Computed values

We ran HSE12s on a (101) slab of Rh-Zn compound Rh₅Zn (space group P4/mmm) (7.8 Å thick layer) and found that its work function Φ is 4.46 eV.